Simulation summary

r2SCAN gives monoclinic NaYb(BH4)4 (space group #15) a hole mass (at 15° from [101]) of 11 m_e, a hole mass (along b) of 16 m_e and a hole mass (at 18° from [10−1]) of 24 m_e. r2SCAN+rVV10 predicts that monoclinic InIBr (space group #5) has a hole mass (along b) of 0.44 m_e, a hole mass (at 19° from [101]) of 0.66 m_e and a hole mass (at 6° from [10−1]) of 0.91 m_e. r2SCAN gives CmAsO3 (space group P21/m) a hole mass (at 2° from a) of 0.85 m_e, a hole mass (at 2° from the normal to the ab plane) of 2.4 m_e and a hole mass (along b) of 16 m_e. r2SCAN gives triclinic Yb2Te4SO14 (space group #2) a hole mass (at 22° from [1−11]) of 5.8 m_e, a hole mass (at 13° from [110]) of 10 m_e and a hole mass (at 22° from the normal to the ab plane) of 18 m_e. r2SCAN predicts that Na3CaMg3AlF14 (space group R-3m) has a hole mass (in the ab plane) of 46 m_e and a hole mass (along c) of 15 m_e. r2SCAN+rVV10 gives orthorhombic C10H16B2Cl6P2 (space group #36) a hole mass (along c) of 4.4 m_e, a hole mass (along a) of 16 m_e and a hole mass (along b) of 16 m_e. r2SCAN+U gives LuUO4 (space group R-3m) a hole mass (in the ab plane) of 4.2 m_e. r2SCAN+rVV10 predicts that orthorhombic Cd4PoSe3 (space group #25) has a hole mass (along a) of 0.14 m_e, a hole mass (along c) of 1.5 m_e and a hole mass (along b) of 30 m_e. r2SCAN+rVV10 predicts that C20H11F2NO2 (space group P-1) has a hole mass (at 13° from [01−1]) of 4.0 m_e, a hole mass (at 20° from a) of 20 m_e and a hole mass (at 16° from [1−1−1]) of 36 m_e. r2SCAN+rVV10 gives monoclinic AgMg3Cl8 (space group #12) a hole mass (at 14° from a) of 1.3 m_e, a hole mass (along b) of 2.8 m_e and a hole mass (at 14° from the normal to the ab plane) of 3.5 m_e. r2SCAN+rVV10 gives orthorhombic K2LiBi (space group #63) a hole mass (along a) of 1.4 m_e, a hole mass (along c) of 2.2 m_e and a hole mass (along b) of 4.7 m_e. r2SCAN predicts that CuInZrSeS2 (space group Cmcm) has a hole mass (along c) of 0.60 m_e, a hole mass (along a) of 0.61 m_e and a hole mass (along b) of 3.8 m_e. r2SCAN+rVV10 predicts that triclinic C9H14ClNO4S2 (space group #2) has a hole mass (at 5° from b) of 4.6 m_e and a hole mass (at 10° from a) of 12 m_e. r2SCAN predicts that monoclinic CaUMo4O16 (space group #13) has a hole mass (along a) of 0.93 m_e, a hole mass (normal to the ab plane) of 7.0 m_e and a hole mass (along b) of 21 m_e. r2SCAN predicts that monoclinic Ba2BiCmO6 (space group #14) has a hole mass (at 7° from the normal to the ab plane) of 0.97 m_e, a hole mass (along b) of 1.9 m_e and a hole mass (at 7° from a) of 2.0 m_e. r2SCAN+rVV10 gives trigonal Mg3Ge2O5(OH)4 (space group #157) a hole mass (in the ab plane) of 3.0 m_e. r2SCAN+rVV10 predicts that C7H11N3O2S (space group P-1) has a hole mass (at 4° from a) of 1.9 m_e, a hole mass (at 3° from the normal to the ac plane) of 5.3 m_e and a hole mass (at 10° from c) of 18 m_e. r2SCAN predicts that calcium oxyapatite (Ca10O(PO4)6) has a hole mass (along c) of 19 m_e. r2SCAN+rVV10 predicts that Li4HgSb2 (space group R-3m) has a hole mass (in the ab plane) of 0.46 m_e and a hole mass (along c) of 0.91 m_e. r2SCAN+U gives monoclinic NiCrO(PO4) (space group #15) a hole mass (at 10° from [101]) of 1.2 m_e, a hole mass (along b) of 4.3 m_e and a hole mass (at 6° from [10−1]) of 9.1 m_e. r2SCAN gives Cs3HgH5 (space group I4/mcm) a hole mass (in the ab plane) of 0.98 m_e and a hole mass (along c) of 0.84 m_e. r2SCAN+rVV10 predicts that triclinic C10H10BiBr5N2 (space group #2) has a hole mass (at 14° from a) of 7.3 m_e, a hole mass (at 13° from the normal to the ab plane) of 24 m_e and a hole mass (at 19° from the normal to the ac plane) of 32 m_e. r2SCAN gives Rb3LiPu2O9 (space group P-3m1) a hole mass (in the ab plane) of 4.3 m_e and a hole mass (along c) of 1.8 m_e. r2SCAN+rVV10 predicts that orthorhombic ZnRu(NH3)4(NO)(OH)Cl4 (space group #36) has a hole mass (along a) of 37 m_e and a hole mass (along c) of 39 m_e.